Formula & Space group & Case & Theory & Remark & Result \\
\hline
(10$\bar{1}$0)-oriented V$_{3}$Mo$_{3}$Si$_{2}$ surface & #155 & 3.9 Å film & HSE06 & - & density of states within about 0.2 eV of the Fermi energy 0.643 states/eV per atom \\
(11$\bar{2}$0)-oriented ScAgGe surface & #187 & 8.6 Å film & PBEsol & - & density of states within about 0.2 eV of the Fermi energy 0.668 states/eV per atom \\
(1 1 0)-oriented RhNi$_{4}$Al$_{5}$ surface & #123 & 6.1 Å film & r2SCAN+rVV10 & - & density of states within about 0.2 eV of the Fermi energy 0.485 states/eV per atom \\
BaPdAgZn & - & (11$\bar{2}$0)-cut slab, about 9 Å thick & PBEsol & - & density of states within about 0.2 eV of the Fermi energy 0.385 states/eV per atom \\
(0 1 0)-oriented Mg$_{2}$Pt$_{3}$Pd$_{8}$ surface & #2 & 17.7 Å film & BEEF-vdW & - & density of states within about 0.2 eV of the Fermi energy 1.268 states/eV per atom \\
Au3GaSn & P21/m & (010) surface, 8.4 Å film & r2SCAN-L & - & density of states within about 0.2 eV of the Fermi energy 0.362 states/eV per atom \\
(1 1 0)-oriented HfPdCu surface & #107 & 7.1 Å film & BLYP & - & density of states within about 0.2 eV of the Fermi energy 0.657 states/eV per atom \\
Mg2LaZn2 & I4/mmm & (100) surface, 8.6 Å film & r²SCAN & - & density of states within about 0.2 eV of the Fermi energy 0.745 states/eV per atom \\
(1 0 1)-oriented Hf$_{2}$PdCu$_{2}$ surface & #127 & 12.3 Å film & vdW-DF3-opt2 & - & density of states within about 0.2 eV of the Fermi energy 0.833 states/eV per atom \\
(1 1 0)-oriented CrRh surface & #123 & 9.2 Å film & HISS & - & density of states within about 0.2 eV of the Fermi energy 0.417 states/eV per atom; spin polarisation in the vicinity of the Fermi level 61.86 %; maximum spin magnetic moment on a single atom 4.017 μB \\
Ni2AuGa & - & (100) film, about 9 Å thick (on the ordered crystal's own axes), with Pt for the outermost Ni & optB88-vdW & - & density of states within about 0.2 eV of the Fermi energy 0.487 states/eV per atom \\
(10$\bar{1}$1)-oriented BaGa$_{2}$Ge$_{2}$ surface & #164 & 13.4 Å film & EV93 & - & density of states within about 0.2 eV of the Fermi energy 0.110 states/eV per atom \\
(0001)-oriented NbNi$_{3}$ surface & #194 & 8.5 Å film & PBEsol & - & density of states within about 0.2 eV of the Fermi energy 0.697 states/eV per atom \\
Hf$_{3}$ZrS$_{4}$Te$_{4}$ & #6 & isolated sheet, 1 layer & LDA & - & density of states within about 0.2 eV of the Fermi energy 0.145 states/eV per atom \\
(10$\bar{1}$0)-oriented Y$_{3}$Ag$_{3}$Si$_{2}$Ge surface & #189 & 12.1 Å film & HSE06 & - & density of states within about 0.2 eV of the Fermi energy 0.119 states/eV per atom \\
SrPtGa3 & I4mm & - & HSE06 & - & density of states within about 0.2 eV of the Fermi energy 0.354 states/eV per atom \\
Sc2BiSe & R-3m & - & r2SCAN+D3(BJ) & - & density of states within about 0.2 eV of the Fermi energy 0.512 states/eV per atom; mean carrier speed at the Fermi energy 4.412 10⁵ m/s \\
Ba5Ag & P4/mmm & (101) surface, 8.1 Å film & HSE06 & - & density of states within about 0.2 eV of the Fermi energy 1.558 states/eV per atom \\
(10$\bar{1}$0)-oriented YPo surface & #225 & 7.6 Å film & r²SCAN & - & density of states within about 0.2 eV of the Fermi energy 0.629 states/eV per atom \\
(11$\bar{2}$0)-oriented AgSnBi surface & #166 & 9.0 Å film & r2SCAN+SOC & - & density of states within about 0.2 eV of the Fermi energy 0.444 states/eV per atom \\
(1 0 0)-oriented Mg$_{2}$Pd$_{2}$In$_{3}$ surface & #12 & 13.7 Å film & MS1 & doubtful & density of states within about 0.2 eV of the Fermi energy 0.464 states/eV per atom \\
MgPtCuIn & F-43m & (110) surface, 11.2 Å film & r²SCAN & - & density of states within about 0.2 eV of the Fermi energy 0.333 states/eV per atom \\
La2AgCu & P4/mmm & (110) surface, 10.5 Å film & r2SCAN+SOC & doubtful & density of states within about 0.2 eV of the Fermi energy 0.977 states/eV per atom \\
Co$_{2}$NiTe$_{6}$ & #162 & isolated sheet, 1 layer & HISS+SOC & doubtful: the k-mesh, or the interpolation on it, may be too coarse & density of states within about 0.2 eV of the Fermi energy 0.271 states/eV per atom \\
(11$\bar{2}$0)-oriented ZrNiGe surface & #186 & 8.1 Å film & r²SCAN & - & density of states within about 0.2 eV of the Fermi energy 0.506 states/eV per atom \\
(1 1 0)-oriented HfMnIr$_{2}$ surface & #225 & 8.9 Å film & HSE06 & - & density of states within about 0.2 eV of the Fermi energy 0.381 states/eV per atom; spin polarisation in the vicinity of the Fermi level 3.88 %; maximum spin magnetic moment on a single atom 4.456 μB \\
Nb4W3 & - & (0001) film, about 13 Å thick ({111} on the underlying cubic axes) & r²SCAN & doubtful & density of states within about 0.2 eV of the Fermi energy 0.786 states/eV per atom \\
Sc4Co & I4/m & (101) surface, 8.9 Å film & PBEsol & - & density of states within about 0.2 eV of the Fermi energy 1.368 states/eV per atom \\
(0 0 1)-oriented Pd$_{8}$AuIn$_{2}$ surface & #71 & 18.0 Å film & r²SCAN & - & density of states within about 0.2 eV of the Fermi energy 0.587 states/eV per atom \\
Cu$_{4}$Al & #164 & - & HSE06 & - & density of states within about 0.2 eV of the Fermi energy 0.218 states/eV per atom \\
platinum digermanide & - & (110)-cut slab, about 11 Å thick, with Pd for the outermost Pt & rev-vdW-DF2 & - & density of states within about 0.2 eV of the Fermi energy 0.355 states/eV per atom \\
Ta$_{5}$W$_{2}$ & #166 & - & HISS & - & density of states within about 0.2 eV of the Fermi energy 0.630 states/eV per atom \\